[r²SCAN+rVV10] hydrogenated amorphous carbon (a-C:H) with 36% H (modelled as C96H54), reaction C=C + H2O → C(OH)-CH of one molecule with one C=C bond, at one 1.34 Å bond picked as typical, with the attacked C bonded to 1 H and 2 C, and the double bond's other C to 1 H and 2 C at angles of 119° and 121° to the bond, in the product (remark: the glass is a bond-switching model): distance from the attacked C to the double bond's other C = 1.47 Å, distance of the molecule's oxygen atom from the attacked carbon atom = 1.43 Å, interatomic distance between the reacting molecule's O and the migrating H = 2.40 Å, distance from the double bond's other C to the transferred H = 1.09 Å